Computed values

Within ωB97M-V//r²SCAN+rVV10, the reaction Zn(hfac)2* → Zn vacancy + Zn(hfac)2(g) at a top Zn atom (originally bonded to 5 F) on ZnF$_{2}$ surface with (110) orientation (1.65 nm² slab cell) (remark: not checked against measurements; a state may be metastable; a structure isn't fully relaxed) is found to have a desorption energy (E$_{des}$) of the etch product of 2.66 eV.

Within r²SCAN+rVV10 on rev-vdW-DF2 geometries, an ordered monolayer of the thiol C12H10S (R-SH → RS* + H*, R = biphenyl-4-yl, H* on a surface anion) on clean (101) facet of anatase-phase TiO$_{2}$ (packing density 3.45 molecules/nm², 2 per supercell) (remark: not checked against measurements; protons moved, so the layer isn't quite the equation's product) is found to have a monolayer formation energy per molecule from the uncoated substrate and the vapor (negative values favorable) of -1.42 eV.

the Ru adatom on hcp Ru(10-10) (ideal cut, lowest-energy termination) was studied in PBEsol (remark: the same calculation in r2SCAN missed its lab check), where its diffusion barrier E$_{m}$ along [010] equals 0.57 eV, its overall activation energy of [010]-direction diffusion (formation and migration combined) equals 1.45 eV, its E$_{m⊥}$, migration barrier perpendicular to the [010] direction equals 1.30 eV and its diffusion activation energy E$_{A}$ ⊥ [010] (formation plus migration) equals 2.18 eV.

La-substituted rutile TiO$_{2}$ (8-f.u. supercell, 2 La_Ti, 1 oxygen vacancy) (most stable candidate in the search, (110) layer of P1 symmetry locked in plane to the SnO$_{2}$ lattice) was studied in DD-PBE0 on r²SCAN+rVV10 geometries (remark: not checked against measurements; the rutile cell is probably only metastable; the rutile cell is partly reconstructed; for one orientation of the dopants), where its calculated energy gap equals 4.71 eV.

Within r2SCAN, a Zn atom (bonded to 3 O; to 4 O without the defect; 2.16 Å from the defect) at an O vacancy holding one H (charge -1; as H on metal; the missing O was bonded to 1 In, 1 Ga and 1 Zn; nearest metals Ga at 1.4 Å, In at 1.7 Å, Zn at 2.2 Å, Zn at 3.3 Å and In at 3.5 Å) in amorphous InGaZnO4 (remark: not checked against measurements; a learned potential made the glass; metals trap two of the electrons, and in HSE06 such forms are almost never as stable as charge +1; without the cell's charged background, about 0.2 eV higher per unit of positive charge; with the core hole its sign may differ) is found to have an initial-state contribution to the Zn 1s binding energy shift from the average over Zn atoms in the defect-free film of 0.74 eV and an initial-state Zn 1s core-level shift (CLS) from the same atom's binding energy in the pristine structure of 0.78 eV.

The band of the C-C stretch of CH bonded to two C and Hf (the higher in wavenumber of 2 such; 2 modes per cell) at the reacting site before the step O-H* + O-Hf(C5H5)(NMe2)2* → (O)2Hf(C5H5)(NMe2)* + HNMe2 (earlier: HfCp(NMe2)3 binds at O-H and loses NMe2 as HNMe2) on amorphous SiO$_{2}$ surface model (OH coverage = 4.1 nm⁻²) (1.5 nm² per periodic cell) was studied in PBEsol (remark: such values missed their lab check in r2SCAN+rVV10; one small patch, and a learned potential made the glass), where its intensity-weighted average harmonic wavenumber equals 1376 cm-1.

Within r²SCAN+rVV10, the band of the rock of NH2 bonded to Al (the higher in wavenumber of 2 such; one mode per cell) at the reacting site after the step N-H* + Hf(NMe2)4 → N-Hf(NMe2)3* + HNMe2 on (10$\bar{1}$0) face of AlN whose topmost Al atoms each carry one NH$_{2}$ and whose topmost N atoms each carry one H (0.9 nm² per periodic cell) (remark: noisy force constants; the product may have lower forms; less sure, as it couples to atoms that were held) is found to have a harmonic wavenumber of 757 cm-1 and a ν̃_harm with H replaced by ²H of 575 cm-1.

the Cu monomer on Mo(110) with a quarter of the first-layer atoms replaced by Ag was studied in PBEsol (remark: the same calculation in r2SCAN+rVV10 missed its lab check on metal adatoms; the added element's arrangement is assumed), where its adsorption energy referenced to the isolated gas-phase atom (negative if bound) equals -3.784 eV.

Within DD-PBE0 on HSE06 geometries, Al on Si's site next to Au on Si's site in diamond cubic Si (Fd-3m) (charge +1, spin 1/2, about Cs symmetry, nucleus: Si with 3 Si at 2.34 to 2.36 Å and 1 Au at 2.42 Å, with the most spin) (remark: the isotropic part lacks core polarization) is found to have a ²⁹Si isotropic hyperfine coupling constant of -44.3 MHz and a ²⁹Si dipolar hyperfine coupling T (A∥ = a$_{iso}$ + 2T) of -24.0 MHz.

Within CCSD(T)//ωB97X-D3(BJ), the gas-phase dissociation SiH2MeCl → SiH2Cl + CH3 (remark: not checked against measurements) is found to have a D_0 of 3.87 eV.

Within PBEsol, anti-site disordering in CuAl (C2/m, no. 12) (long-range order parameter S = 0.90, with 1 fully ordered and 0 fully disordered) is found to have a mass per unit volume of 5.49 g/cm³ and a (V − V$_{perfect}$)/V$_{perfect}$ at equal number of lattice sites (uncertainty ≥ 0.5 pp) of 0.6 %.

Within harmonic transition-state theory on rev-vdW-DF2, the elementary step CH$_{3}$CH$_{2}$CH$_{3}$* + * → CH$_{3}$CHCH$_{3}$* + H* on C54-TiSi$_{2}$(111) with Si termination (remark: this method missed its lab check on barriers) is found to have a decadic logarithm of the forward rate coefficient in s⁻¹ at 200 °C of -2.6, a decadic logarithm of the forward rate coefficient in s⁻¹ at 300 °C of -0.2, a decadic logarithm of the forward rate coefficient in s⁻¹ at 400 °C of 1.5, a log10 of the reverse reaction rate per site in s⁻¹ at unit coverages and 300 °C of 1.6 and a base-10 logarithm of the reactive sticking coefficient at 300 °C of -12.8.

TiO$_{2}$ with a rutile-type crystal structure ((110) film clamped to the lattice of RuO2, space group Cmm2) was studied in HSE06 on r²SCAN+rVV10 geometries (remark: not checked against measurements), where its calculated energy gap equals 3.59 eV.

Within r²SCAN-D4//ωB97X-D3(BJ), dissociative electron attachment to gas-phase Zn(OAc)$_{2}$ yielding rearranged Zn(OAc)⁻ and OAc (remark: not checked against measurements) is found to have a thermochemical threshold E$_{th}$(0 K) of 2.41 eV.

Within r2SCAN, Si at the Cu(111)/TaN(0001) coincidence interface with Ta-terminated WC-type TaN (solute on the most compressed Cu site, one per 0.66 nm², 4:3 cell match, 30° rotation, TaN strain -0.6% and -0.6%) (remark: not checked against measurements; an idealized interface, with no sites tried inside the TaN) is found to have a segregation energy relative to a substitutional site in bulk Cu (negative = favorable segregation) of -0.05 eV.

Within r²SCAN+rVV10, one Cl2 molecule in amorphous SiOCN with 11% H (modelled as Si40O40N18C10H14) (at one cell's lowest site, centred 3.14 Å from the nearest atom of the undisturbed glass, closest contact Cl to H 2.40 Å, at rest) (remark: the glass is a bond-switching model; for the intact gas, which may also react with the glass) is found to have an atoms-in-molecules (AIM) net molecular charge of -0.11 e, a length of the intramolecular bond (r$_{intra}$) of 2.051 angstrom, a Δr$_{max}$ of the host atoms of 0.57 angstrom and a glass strain energy of 0.04 eV.

An ordered monolayer of the thiol C12H23F3S (R-SH → RS* + H*, R = 12,12,12-trifluorododecyl, H* on a surface anion) on bare monoclinic HfO2(-111) (2.29 molecules per nm², 1 per cell) was studied in BEEF-vdW on rev-vdW-DF2 geometries (remark: this kind of calculation missed its lab check; such changes were mostly too negative), where its work function change upon coating (vacuum level shift, no band bending) equals -0.36 eV.

a single Ag adatom on monolayer 1T-HfS2 (unreacted with the surface) was studied in rev-vdW-DF2 (remark: the same calculation in r2SCAN+rVV10 missed its lab check), where its adatom adsorption energy vs. free atom, sign chosen so that positive means bound equals 1.31 eV.

Within ωB97X-D3(BJ), gaseous TiCpH2 (name: (cyclopentadienyl)dihydridotitanium) is found to have a vibrational zero-point energy of 2.591 eV.

interstitial H near the interface of amorphous HfO2 on amorphous In2O3 (2.1 Å into the amorphous In2O3 from interface 2, bonded to 1 O at charge +1, bonded to 1 In at charge -1) was studied in HSE06 (remark: one site in one model; shallow levels aren't counted), where its thermodynamically stable charge state for all Fermi levels in the gap of amorphous In$_{2}$O$_{3}$ equals 1 e.

The point defect V$_{\mathrm{O}}$ in alpha-Al$_{2}$O$_{3}$ (total magnetization (μB): 1 for q = +1, 0 for q = 0) was studied in r2SCAN (remark: such values missed their lab check), where its FWHM at 0 K of the luminescence from electron capture by a centre of charge +1 equals 0.75 eV and its emission linewidth at 0 K for hole capture by the 0 charge state equals 0.78 eV.

a 6-atom W cluster on bare TiC(100) (lowest heaped or upright form) was studied in r²SCAN+rVV10, where its shortest W-W internuclear distance in the cluster equals 2.49 angstrom, its distance to the nearest surface C atom equals 1.93 angstrom, its Bader net charge on the supported cluster (positive = electron-deficient) equals 1.19 e, its total Hirshfeld spin moment of the cluster equals 1.1 Bohr magnetons and its adhesion energy from a single-point free-cluster reference at the supported geometry (positive if bound) equals 16.29 eV.

the dissociation of rearranged SO$_{2}$Br⁺ into SO$_{2}$ and Br⁺ in the gas phase was studied in ωB97M-V//ωB97X-D3(BJ) (remark: not checked against measurements), where its reaction energy for dissociation at 0 K equals 2.00 eV.

Within HSE06, Nb substituting for Mo in an isolated 2H-MoS$_{2}$ monolayer biaxially stretched by 4% (remark: such values missed their lab check) is found to have a charge-state transition level (0/1+) referenced to the VBM of -0.23 eV, a charge-state transition level (0/1+) under the CBM of 1.52 eV, a Fermi-level position of the +1/0 charge-state transition, with the vacuum level as zero of -6.39 eV, a charge-state transition level (1-/0) referenced to the VBM of 0.54 eV, a charge-state transition level (1-/0) under the CBM of 0.75 eV and a Fermi-level position of the 0/-1 charge-state transition, with the vacuum level as zero of -5.61 eV.

The V$_{\mathrm{Ge}}$-C$_{\mathrm{Ge}}$ complex in diamond-cubic Ge (total magnetization (μB): 2 for q = -2, 1 for q = -3) was studied in HSE06 (remark: the spin is unsure; less sure for a partly filled level; depends on the cell's size; such energies were too low in their lab check), where its E$_{em}$^vert (e⁻ capture, initial q = -2) equals 0.11 eV, its vertical defect-to-conduction-band transition energy, initial charge -3 equals 0.23 eV, its E$_{em}$ for hole capture at q = -3 (vertical, if radiative) equals 0.56 eV and its vertical optical transition energy for hole ionization at q = -2 equals 0.68 eV.

the gas-phase dissociative ionization e⁻ + SiF(NMe2) → SiF + NMe2⁺ + 2 e⁻ was studied in CCSD(T)//ωB97X-D3(BJ) (remark: not checked against measurements; a ground state's spin is unsure; the ion is taken intact, though it has a lower isomer), where its thermochemical threshold E$_{th}$(0 K) equals 13.16 eV.

Within rev-vdW-DF2, the reaction TiH(CH3)Cl2* + H* → Ti(CH3)Cl2* + H2* on Al-terminated Al3Ti(110) (remark: this method missed its lab check; the saddle is only one stage's, and another may be higher; DFT didn't follow the whole path) is found to have an E$_{TS}$ − E$_{IS}$, with the reactants adsorbed separately as the initial state of 0.95 eV.

Within transition-state theory on r²SCAN+rVV10, the reaction [C2H5O]* + Ru(EtCp)2 → EtCp* + [C2H5O]Ru(EtCp) (Ru(EtCp)2 = bis(ethylcyclopentadienyl)ruthenium) at a full inhibitor layer of ethanol (bound by EtOH → C2H5O* + ½ H2; 6.7 per nm²) on pristine W(110) (A = 1.48 nm², P = 10 Pa) (remark: not checked against measurements; an inhibitor lifts off the surface, over an unknown barrier; from a constrained structure, not a true saddle; with estimated vibrations) is found to have a log10 A (s⁻¹), reaction from the adsorbed state, 250 °C of 12.6 and a log10(k/s⁻¹) from the adsorbed state at 250 °C of -35.8.

Within r2SCAN, interstitial-type H defect near the boundary of non-crystalline Al$_{2}$O$_{3}$ on non-crystalline InGa$_{3}$Zn$_{2}$O$_{8}$ (1.3 Å from interface 2 in a-InGa$_{3}$Zn$_{2}$O$_{8}$, bonded to 1 O for q = +1 and to 1 Ga + 1 In for q = -1) (remark: one site in one model; shallow levels aren't counted) is found to have a thermodynamically stable charge state for all Fermi levels in the gap of amorphous InGa$_{3}$Zn$_{2}$O$_{8}$ of 1 e.

Within scalar-relativistic MP2, an isolated neutral Ar–Sr atom pair (lowest state identified, spin-unrestricted SCF) (remark: less sure, as one determinant describes the pair poorly; unlike r2SCAN's) is found to have a number of spin-up minus spin-down electrons with the atoms 1.1 Å apart of 2.

Within harmonic transition-state theory on r²SCAN+rVV10//rev-vdW-DF2, the reaction Ni(EtCp)2* → Ni(cyclo[C(CHCH3)CHCHCHCH])(EtCp)* + H* on Ni(111) (remark: the same calculation in rev-vdW-DF2 missed its lab check on barriers) is found to have a decadic logarithm of the forward rate coefficient in s⁻¹ at 200 °C of 9.4, a decadic logarithm of the forward rate coefficient in s⁻¹ at 300 °C of 10.1, a decadic logarithm of the forward rate coefficient in s⁻¹ at 400 °C of 10.6 and a base-10 logarithm of the reactive sticking coefficient at 300 °C of 0.0.

Within HSE06, the point defect Hg$_{\mathrm{Si}}$ in 4H-SiC (minimum-energy configuration at every charge state) (remark: not checked against measurements) is found to have a charge-state transition level (2-/1-) referenced to the VBM of 1.63 eV, a pressure coefficient of the (-1/-2) transition level relative to the valence band maximum of 5 meV/GPa and a pressure coefficient of E$_{C}$ − ε(-1/-2) of -2 meV/GPa.